Simulation summary

We ran r2SCAN on BaYAgSe3 [Cmcm] and found that its B0 is 48 GPa.

When SmMnSi2(131) [Cmcm] is calculated with r2SCAN, the surface energy σ is 1.26 J/m².

We ran HSE06 on La17GdCu6O36 [C2/m] and found that its heat of formation is -2.78 eV/atom.

We ran PBEsol on WPt [P2/m] and found that its modulus of rigidity is 108 GPa and its Young's modulus E is 289 GPa.

When Cs3HfIBr6 [P4/mbm] is calculated with r2SCAN+rVV10, the average volume per atom is 39.3 Å^3/atom.

We ran r2SCAN on Zr3Ge2AsSeS2 [Pmmn] and found that its magnetization M is 0.00 μB/atom.

We ran r2SCAN+rVV10 on type-II clathrate Ge and found that its magnetization M is 0.00 μB/atom.

When NaMgZnBeScSe5 [R3m] is calculated with r2SCAN, the average volume per atom is 22.5 Å^3/atom.

When Cd(OH)Cl [P-3m1] is calculated with r2SCAN+rVV10, the interband spacing to the next-higher band at the electron band edge is 2.41 eV, the minimum energy spacing between the highest and second-highest valence bands near the band edge is 0.00 eV, the hole effective mass in the lightest direction is 1.49 mₑ, the hole effective mass in the heaviest direction is 10.08 mₑ, the abs(Ev↑ − Ev↓) is 0.00 eV and the separation ΔE between the top valence band and the next lower band at the hole band edge is 0.00 eV.

We ran r2SCAN+U on MnV2O6 [C2/c] and found that its modulus of rigidity is 28 GPa and its Young's modulus E is 72 GPa.

We ran r2SCAN on MgCu2Si2 [I4/mmm] and found that its modulus of rigidity is 30.1 GPa and its Young's modulus E is 82.7 GPa.

When Li2C2 [Immm] is calculated with r2SCAN, the interband spacing to the next-higher band at the electron band edge is 3.25 eV, the minimum energy spacing between the highest and second-highest valence bands near the band edge is 0.81 eV, the hole effective mass in the lightest direction is 0.94 mₑ, the hole effective mass in the heaviest direction is 6.17 mₑ, the abs(Ev↑ − Ev↓) is 0.00 eV and the separation ΔE between the top valence band and the next lower band at the hole band edge is 1.75 eV.

We ran BEEF-vdW on Zn8GaGe7N16 [P1] (compare: mixture) and found that its E_f (BEEF-vdW) is -0.090 eV/atom, its standard deviation σ_BEEF of the formation energy E_f is 0.123 eV/atom, its uncertainty in the energy above the competing-phase mixture is 7 meV per atom and its proportion of ensemble members predicting it to be more stable than the competing-phase mixture is 0.00 %.

When Li4Zn2InSbS8 [P222] is calculated with r2SCAN+rVV10, the heat of formation is -1.01 eV/atom.

We ran r2SCAN on Ni3Zn2B [P4132] and found that its heat of formation is -0.25 eV/atom.

When Cu5MoRe3Te16 [P-42m] is calculated with r2SCAN, the heat of formation is 0.06 eV/atom.

When neutral V_O in brownmillerite-type Ca2MnGaO5 [Ima2] (O-rich growth conditions) is calculated with r2SCAN, the E_form is 4.12 eV.

When Ir12Ga12Ge16H [R-3m] (spin-paired calculation) is calculated with r2SCAN, the average volume per atom is 16.3 Å^3/atom.

We ran r2SCAN on ordered Cs0.125K0.875(110) [Fm-3m] and found that its workfunction is 2.24 eV.

When the (10-14) surface of K3H(CO3) [R-3c] is calculated with r2SCAN+rVV10, the VBM depth below vacuum is 3.09 eV.

We ran LDA on WNiP [P-62m] and found that its modulus of rigidity is 103 GPa and its Young's modulus E is 276 GPa.

We ran r2SCAN on W7Tc5Zn2Si22 [Cmmm] and found that its modulus of rigidity is 186 GPa and its Young's modulus E is 438 GPa.

We ran r2SCAN on Hf7N8(100) [Fm-3m] (remark: on the Hf3N4 side of (100), next to Hf and N) and found that its activation barrier Ea for dissociative adsorption of H2(g) calculated with the r2SCAN functional is 0.28 eV, its H2 dissociation barrier relative to the adsorbed molecule at the r2SCAN level is 0.43 eV, its DFT-r2SCAN transition-state energy for bond cleavage in H2 is 0.28 eV and its r2SCAN final-state (FS) energy of H2 split into neighbouring adsorbates is -0.58 eV.

We ran r2SCAN on Ru2Al2Si(110) [I4/mmm] and found that its surface energy σ is 1.62 J/m².

When neutral V_N in TiMoN2 [P63/mmc] is calculated with r2SCAN, the vacancy-induced change in total magnetic moment is 0.00 Bohr magnetons.

We ran r2SCAN+rVV10 on KTmZrSe4 [P21/c] and found that its average volume per atom is 26.3 Å^3/atom.

We ran r2SCAN on ordered LiCuHg0.5Zn0.5SnS4(111) [P-4] (remark: may be polar) and found that its surface energy σ is 0.58 J/m².

We ran a learned potential, on a structure that the potential relaxed and DFT didn't on Ta8SbSe [P4mm] and found that its mean atomic volume of the structure optimised with a machine-learned potential and not with DFT is 18.68 Å^3/atom, its formation energy from a machine-learning potential on its own relaxed structure without DFT relaxation is -0.197 eV/atom and its energy relative to competing phases from a machine-learning potential, on a geometry optimized with the potential but not with DFT is 63 meV per atom.

We ran r2SCAN on ZrWMn(101) [Imma] and found that its surface energy σ is 2.97 J/m².

We ran a learned potential, on a structure that the potential relaxed and DFT didn't on Mg3Mn2O6 [C2/m] and found that its mean atomic volume of the structure optimised with a machine-learned potential and not with DFT is 10.17 Å^3/atom, its formation energy from a machine-learning potential on its own relaxed structure without DFT relaxation is -2.616 eV/atom and its energy relative to competing phases from a machine-learning potential, on a geometry optimized with the potential but not with DFT is 30 meV per atom.

When TlPt2Se3(0001) [P-3m1] is calculated with r2SCAN+rVV10, the VBM depth below vacuum is 5.11 eV.

When MnCu7(111) [Fm-3m] is calculated with RPBE, the Ead of H using RPBE is -0.19 eV.